Calculations on a neutral scandium vacancy defect (v_Sc) in MgSc2RuC (P4/mmm) (30-atom simulation cell, with respect to the elemental phases) with r2SCAN yield a formation energy of 3.0 eV. With PBEsol, we obtain for iron-site hafnium (Hf_Fe) in CuAl2-type FeGe2 (1/8 substitution) (remark: doubtful) a net spin moment of the cell of 8.249 μB. With r2SCAN, we obtain for Mg2Ir3Sb (P-3m1) a lattice constant a of 4.434 Å, a lattice constant c of 5.416 Å, a density of 13.45 g/cm³, a mean distance to the nearest neighbour of 2.676 Å and a shortest distance between two atoms of 2.667 Å. With r2SCAN, we obtain for the Cu2CdGeSTe3 (010) surface (Cm) (12.7 Å thick film) an electron affinity of 4.5 eV. Calculations on a neutral C interstitial in Ag5Al4 (I4/mmm) (27-atom cell, Al-rich) with SG4 (remark: doubtful: it includes the strain energy of another functional's geometry) yield a formation energy of 2.0 eV. With SevenNet-0 (machine-learned potential), we obtain for YWN3 (C2/m) (remark: doubtful: it relaxed to a cell whose proportions differ from the given one's by over 8%) a shear modulus (Hill average) of 42.38 GPa, a Young's modulus (Hill average) of 113.5 GPa, a Poisson's ratio (Hill average) of 0.339, a longitudinal speed of sound in a polycrystal of 4.915 km/s, a transverse speed of sound in a polycrystal of 2.424 km/s and an elastic Debye temperature of 332.3 K. Calculations on TiAgIn (P63/mmc) with PET-OMAD-S (machine-learned potential) yield a lowest optical phonon at the zone centre (negative if imaginary) of 46.30 cm⁻¹. With PBEsol, we obtain for NbRu2RhAl2 (P4mm) a lowest optical phonon at the zone centre (negative if imaginary) of 111.4 cm⁻¹.